Simulation summary

crystal; space group; case; method; remark; result; experiment
ZrTiSi2; Pmc21; (010) surface, 10.3 Å film; PW91; doubtful: it includes the strain energy of another functional's geometry; E_surf 2.22 J/m2; -
CeS; Fm-3m; (110) surface, 7.9 Å film; PBEsol; -; work function φ 2.42 eV; CeS (phase not stated): work function = 3.66 eV (1500 K, thermionic emission)
In₅GaN₆; P3m1, No. 156; O_N center (site 6 of 6), x_O = 16.7%; PBEsol; -; calculated E_gap (HOMO-LUMO) 0.000 eV; -
SnS₂; Fd3̄m, No. 227; -; LAK; doubtful: it includes the strain energy of another functional's geometry; formation enthalpy -0.51 eV/atom; SnS2 (P-3m1): formation enthalpy = -167 kJ/mol, or -0.577 eV/atom (298 K)
ScAuGa; P6₃mc, No. 186; -; PET-OMat-S (machine-learned potential); -; formation enthalpy -0.74 eV/atom; -
tetragonal scheelite BiVO₄; I4₁/a, No. 88; -; PBEsol; -; calculated band gap Eg 2.14 eV; -
(100)-oriented t-LaVO₄ surface; -; d_slab = 7.5 Å; PBEsol; -; valence band maximum below the vacuum level 7.03 eV; -
Sb₂Te₃; Pnma, No. 62; nanosheet, 1 ML; PBE+D3(BJ); -; cleaving energy 0.46 J/m2; -
MgZnGe2O6; Cm; -; PBEsol; -; atomic volume 11.1 A^3/atom; -
ScZnInO₄; R3m, No. 160; N_O center (next to 1 Sc and 3 Zn), 1 out of 16; PBEsol; -; "a 3.405 Å; unit-cell parameter c 26.40 Å; ⟨dNN⟩ (dopant site, 4-fold coordination) 2.056 Å; ΔV_atom/V_atom 0.187 %"; -
MnCoPtNi; Imma; -; PBEsol; -; atomic volume 12.0 A^3/atom; -
TiTaSi4; F222; (110) surface, 4.1 Å film; PBEsol; -; "mean nearest-neighbour distance 2.502 Å; z_max − z_min of the slab's atomic positions 2.320 Å; shortest interatomic contact 2.462 Å"; -